According to optB88-vdW//rev-vdW-DF2, SiHF* → SiH* + F* on Mo(111) (remark: the same calculation in rev-vdW-DF2 missed its lab check) has an activation barrier from the adsorbed reactant of 0.20 eV.